Computed values

| Crystal | Case | Functional | Remark | Result |
|---|---|---|---|---|
| indium gallium oxide (amorphous, 2 In per 1 Ga) | O atom (bonded to 2 In and 1 Ga; 1.50 Å from the defect) at interstitial H (charge -1; as a hydroxyl; nearest metals Ga at 2.4 Å, In at 2.5 Å, In at 2.7 Å, In at 2.7 Å and In at 2.8 Å) | DFT-r2SCAN | such values missed their lab check; a learned potential made the glass; metals trap two of the electrons, and in HSE06 such forms are almost never as stable as charge +1 | ¹⁷O QCC (C_Q) 3.48 MHz; EFG asymmetry parameter η 0.28 |
| gallium zinc oxide (amorphous, 2 Ga per 1 Zn) | O atom (bonded to 2 Ga and 1 Zn; 1.80 Å from the defect) at interstitial H (charge +1; as a hydroxyl; nearest metals Ga at 2.4 Å, Zn at 2.5 Å, Ga at 2.6 Å, Ga at 3.0 Å and Ga at 3.1 Å) | LAK on r²SCAN geometries | such values missed their lab check; a learned potential made the glass | ¹⁷O QCC (C_Q) 3.89 MHz |
| indium gallium oxide (amorphous, 1 In per 5 Ga) | O atom (bonded to 2 Ga; 3.90 Å from the defect) at an O vacancy holding one H (charge +1; as H on metal; the missing O was bonded to 4 Ga; nearest metals Ga at 1.9 Å, Ga at 2.1 Å, Ga at 2.5 Å, Ga at 2.7 Å and Ga at 3.0 Å) | DFT-r2SCAN | such values missed their lab check; a learned potential made the glass; the structure isn't a minimum in HSE06; includes a lasting rearrangement of the glass | ¹⁷O QCC (C_Q) 5.28 MHz; EFG asymmetry parameter η 0.53 |
| amorphous oxide with a metal composition of In:Ga:Zn = 2:3:1 | O atom (bonded to 3 In and 1 Zn; 3.98 Å from the defect) at interstitial H (charge +1; as a hydroxyl; nearest metals Ga at 2.4 Å, In at 2.5 Å, Ga at 2.5 Å, Ga at 2.8 Å and Ga at 3.0 Å) | LAK on r²SCAN geometries | such values missed their lab check; a learned potential made the glass; includes a lasting rearrangement of the glass | ¹⁷O QCC (C_Q) 2.71 MHz |
| gallium zinc oxide (amorphous, 5 Ga per 1 Zn) | O atom (bonded to 3 Ga at 1.80 to 2.05 Å), quenched, defect-free, sample ID 8 | LAK on r²SCAN geometries | such values missed their lab check; a learned potential made the glass | ¹⁷O QCC (C_Q) -4.07 MHz |
| indium gallium oxide (amorphous, 1 In per 1 Ga) | O atom (bonded to 2 In and 2 Ga; 3.45 Å from the defect) at interstitial H (charge -1; as H on metal; nearest metals In at 1.8 Å, Ga at 2.9 Å, Ga at 3.0 Å, Ga at 3.2 Å and Ga at 3.3 Å) | LAK on r²SCAN geometries | such values missed their lab check; a learned potential made the glass; usually not the lowest form at this charge | ¹⁷O QCC (C_Q) -3.42 MHz |
| amorphous oxide with a metal composition of In:Ga:Zn = 3:2:1 | O atom (bonded to 3 In and 1 Ga; 3.07 Å from the defect) at an O vacancy (charge 0; the missing O was bonded to 1 In, 1 Ga and 1 Zn; nearest metals In at 1.8 Å, Ga at 2.5 Å, Zn at 2.6 Å, Zn at 2.7 Å and In at 3.3 Å) | LAK on r²SCAN geometries | such values missed their lab check; a learned potential made the glass; it may ionize in a larger cell | ¹⁷O QCC (C_Q) 2.32 MHz |
| indium zinc oxide (amorphous, 5 In per 1 Zn) | O atom (bonded to 4 In; 2.74 Å from the defect) at interstitial H (charge -1; as H on metal; nearest metals Zn at 1.7 Å, In at 2.2 Å, In at 2.4 Å, Zn at 3.1 Å and In at 3.1 Å) | HSE06 on r²SCAN geometries | such values missed their lab check; a learned potential made the glass; usually not the lowest form at this charge; includes a lasting rearrangement of the glass | ¹⁷O QCC (C_Q) -2.39 MHz |
| amorphous oxide with a metal composition of In:Ga:Zn = 1:4:1 | O atom (bonded to 2 In and 1 Ga; 2.75 Å from the defect) at an O vacancy (charge 0; the missing O was bonded to 3 Ga; nearest metals Ga at 1.2 Å, Ga at 1.7 Å, Ga at 3.0 Å, Zn at 3.1 Å and Ga at 3.5 Å) | LAK on r²SCAN geometries | such values missed their lab check; a learned potential made the glass | ¹⁷O QCC (C_Q) 5.22 MHz |
| gallium zinc oxide (amorphous, 1 Ga per 1 Zn) | O atom (bonded to 2 Ga and 1 Zn at 1.83 to 2.01 Å), quenched, defect-free, sample ID 4 | r²SCAN with semicore states | such values missed their lab check; a learned potential made the glass | ¹⁷O QCC (C_Q) 3.93 MHz |
| indium gallium oxide (amorphous, 3 In per 1 Ga) | O atom (bonded to 1 In and 2 Ga; 3.34 Å from the defect) at an O vacancy (charge 0; the missing O was bonded to 3 In and 1 Ga; nearest metals In at 1.5 Å, In at 2.4 Å, Ga at 2.5 Å, In at 2.6 Å and In at 2.8 Å) | DFT-r2SCAN | such values missed their lab check; a learned potential made the glass; it may ionize in a larger cell; includes a lasting rearrangement of the glass | ¹⁷O QCC (C_Q) 5.72 MHz; EFG asymmetry parameter η 0.07 |
| amorphous oxide with a metal composition of In:Ga:Zn = 3:1:1 | O atom (bonded to 3 In and 1 Zn; 2.44 Å from the defect) at interstitial H (charge +1; as a hydroxyl; nearest metals In at 2.4 Å, Zn at 2.5 Å, Zn at 2.6 Å, In at 2.6 Å and In at 2.6 Å) | DFT-r2SCAN | such values missed their lab check; a learned potential made the glass; the sign means little, as η is near 1 | ¹⁷O QCC (C_Q) 1.35 MHz; EFG asymmetry parameter η 0.95 |